Calculated properties

Calculations on Os on Ti's site in rutile TiO2 (space group P42/mnm) (net spin 2 μB at charge +2 and 3 μB at charge +1) with DD-r2SCAN (remark: depends on the cell's size; the host also self-traps holes; such barriers missed their lab check, and real ones can be far lower) yield a ΔE_b for h⁺ capture (Marcus), initial charge state +1 of 0.07 eV.
With HISS, we obtain for an oxygen–zirconium divacancy (VO–VZr) in ordered Hf0.5Zr0.5O2 (space group Pc, #7) (1Hf+2Zr-coordinated O site (mean 2.11 Å), net spin polarization 0 μB in the 0 charge state and 1 μB in the -1 charge state) (remark: one charge is never the lowest (negative U); the carrier changes its orbital on the way; one vibration describes it poorly; the host also self-traps holes; from an extrapolated curve; such barriers missed their lab check, and real ones can be far lower) a ΔE_b for h⁺ capture (Marcus), initial charge state -1 of 0.17 eV.
With HSE06, we obtain for bismuth incorporated on the yttrium sublattice (BiY) in cubic Y2O3 (on Y bonded to 6 O at 2.28 Å on average, magnetization 1 μB per cell at charge -1 and 0 μB per cell at charge -2, not the lowest-energy form at charge -2) (remark: one charge is never the lowest (negative U); the host also self-traps holes; such barriers missed their lab check, and real ones can be far lower) a ΔE_b for h⁺ capture (Marcus), initial charge state -2 of 2.16 eV.
Calculations on tantalum incorporated on the aluminum sublattice (TaAl) in 2H-AlN (overall spin moment 0 μB when the defect charge is +2, 1 μB when it is +1) with HISS (remark: such barriers missed their lab check, and real ones can be far lower) yield a ΔE_b for e⁻ capture (Marcus), initial charge state +2 of 1.07 eV and a ΔE_b for h⁺ capture (Marcus), initial charge state +1 of 2.21 eV.
With r2SCAN, we obtain for C on Si's site next to Ge on Si's site in beta-Si3N4 (space group P63/m) (net spin 1 μB at charge +1 and 0 μB at charge 0, in a metastable form at charge 0) (remark: other motions may carry the capture; one vibration describes it poorly; from an extrapolated curve; such barriers missed their lab check, and real ones can be far lower) a ΔE_b for e⁻ capture (Marcus), initial charge state +1 of 2.48 eV.
Calculations on a defect pair of a substitutional bismuth atom and a substitutional selenium atom (BiSi–SeSi) in c-Si (overall spin moment 0 μB when the defect charge is +1, 1 μB when it is 0) with DD-r2SCAN (remark: it has rearranged away from the named sites; such barriers missed their lab check, and real ones can be far lower) yield a ΔE_b for e⁻ capture (Marcus), initial charge state +1 of 0.14 eV.
Calculations on molybdenum incorporated on the tin sublattice (MoSn) in rutile SnO2 (overall spin moment 1 μB when the defect charge is +1, 2 μB when it is 0) with r2SCAN (remark: one charge would lose its carrier to a band; from an extrapolated curve; such barriers missed their lab check, and real ones can be far lower) yield a ΔE_b for e⁻ capture (Marcus), initial charge state +1 of 0.31 eV and a ΔE_b for h⁺ capture (Marcus), initial charge state 0 of 0.63 eV.
With HISS, we obtain for a defect pair of a substitutional beryllium atom and a substitutional oxygen atom (BeC–OC) in C (space group Fd-3m, #227) (overall spin moment 1 μB when the defect charge is -1, 0 μB when it is -2) (remark: such barriers missed their lab check, and real ones can be far lower) a ΔE_b for e⁻ capture (Marcus), initial charge state -1 of 0.38 eV.
Calculations on bismuth incorporated on the zirconium sublattice (BiZr) in monoclinic ZrO2 (overall spin moment 0 μB when the defect charge is +1, 1 μB when it is 0) with HSE06 (remark: one charge is never the lowest (negative U); such barriers missed their lab check, and real ones can be far lower) yield a ΔE_b for e⁻ capture (Marcus), initial charge state +1 of 1.02 eV.
With HISS, we obtain for nitrogen incorporated on the oxygen sublattice (NO) in alpha-quartz GeO2 (space group P3121, #152) (overall spin moment 2 μB when the defect charge is +1, 1 μB when it is 0) (remark: the same atoms are lower as another defect; such barriers missed their lab check, and real ones can be far lower) a ΔE_b for e⁻ capture (Marcus), initial charge state +1 of 1.41 eV, a classical activation energy for hole capture at charge 0, from the CC diagram of 0.07 eV and a ΔE_b for h⁺ capture (Marcus), initial charge state 0 of 0.03 eV.
Calculations on a defect pair of oxygen incorporated on the nitrogen sublattice and a gallium monovacancy (ON–VGa) in hexagonal GaN (overall spin moment 1 μB when the defect charge is +1, 2 μB when it is 0) with HSE06 (remark: the spin is unsure; may be a broken-symmetry spin state; the carrier changes its orbital on the way; such barriers missed their lab check, and real ones can be far lower) yield a ΔE_b for h⁺ capture (Marcus), initial charge state 0 of 0.05 eV.
Calculations on silver incorporated on the zinc sublattice (AgZn) in cubic ZnS (overall spin moment 2 μB when the defect charge is +1, 1 μB when it is 0) with HISS (remark: from an extrapolated curve; such barriers missed their lab check, and real ones can be far lower) yield a ΔE_b for h⁺ capture (Marcus), initial charge state 0 of 0.03 eV.